First-principles data

With DFT-r2SCAN, we obtain for a Ga atom (bonded to 4 O; 2.28 Å from the defect) at interstitial H (charge -1; as a hydroxyl; nearest metals Ga at 2.3 Å, Ga at 2.8 Å, In at 2.9 Å, Zn at 2.9 Å and In at 3.3 Å) in amorphous indium gallium zinc oxide with an atomic ratio of In:Ga:Zn = 2:2:1 (remark: such values missed their lab check; a learned potential made the glass; metals trap two of the electrons, and in HSE06 such forms are almost never as stable as charge +1; includes a lasting rearrangement of the glass) a gallium-71 quadrupolar coupling C_Q of -15.3 MHz and a quadrupolar asymmetry of 0.56.
With CCSD(T)//ωB97X-D3(BJ), we obtain for the gas-phase dissociation GaMe(OH2) → Ga(OH2) + CH3 (remark: not checked against measurements) a bond strength (BDE, 0 K) of 2.69 eV.